Computed values

(10-11) Fe3AlGe surface (No. 166), t_film = 4.2 Å; MACE-MPA-0 (machine-learned potential); γ_surf: 1.6 J/m^2
Cs2TlSb (Imm2), (100) surface, 9.2 Å film; GGA-PBEsol; γ_surf: 0.2 J/m^2
(100) La2Pd2Sn surface (No. 127), t_film = 3.9 Å; GGA-PBEsol; γ_surf: 1.2 J/m^2
(11-20) Li2SrSe2 surface (No. 164), t_film = 10.7 Å; SG4; γ_surf: 0.6 J/m^2
(110) CoPt8 surface (No. 139), t_film = 5.8 Å; CHGNet 0.3.0 (machine-learned potential); γ_surf: 1.2 J/m^2
CeRh2Sn2 (P4/nmm), (100) surface, 8.8 Å film; PET-OMat-S (machine-learned potential); γ_surf: 0.8 J/m^2
(0001) InSn3 surface (No. 194), t_film = 5.5 Å; GGA-PBEsol; γ_surf: 0.4 J/m^2
(001) pyrite-type ZnO2 surface, t_film = 4.9 Å; TM (remark: doubtful: it includes the strain energy of another functional's geometry); γ_surf: 0.8 J/m^2